Computed values

[r2SCAN+rVV10] Li4BeAl6SiO8N4 (Pmn21): ΔH_f = -2.49 eV per atom
[revTPSS] HfPbB (P-3m1): ΔH_f = -0.53 eV per atom
[r2SCAN+rVV10] Na2MgSiTe4 (I-4): ΔH_f = -0.71 eV per atom
[r2SCAN+rVV10] hafnium tungstate (HfW2O8) (P-31c): ΔH_f = -2.68 eV per atom
[r2SCAN+rVV10] ZnBeS2 (Pna21): ΔH_f = -1.09 eV per atom
[r²SCAN] NaLi2In3Rh4F24 (R-3): ΔH_f = -2.37 eV per atom
[GGA-PBEsol] Hf3GaPb2B3 (P321): ΔH_f = -0.58 eV per atom
[r²SCAN] LiSrLa3ZnSb2O12 (R3): ΔH_f = -2.70 eV per atom
[GGA-PBEsol] Hf6O11(CO3) (P-1): ΔH_f = -3.21 eV per atom
[r2SCAN+D4] Ta2Sb3Se2S2 (P-1): ΔH_f = -0.69 eV per atom
[r²SCAN] Pd2AlGe (P21): ΔH_f = -0.59 eV per atom
[r²SCAN] Co3GeSi2 (P6/mmm): ΔH_f = -0.25 eV per atom
[r²SCAN] CuMgZnAlS4 (I-4): ΔH_f = -1.13 eV per atom
[r2SCANh] PbY8Ta3O21 (C2): ΔH_f = -3.51 eV per atom
[r²SCAN] Nb4O5 (P42/nmc): ΔH_f = -2.41 eV per atom
[r2SCAN+rVV10] Mo4PoTe7 (P-3m1): ΔH_f = -0.26 eV per atom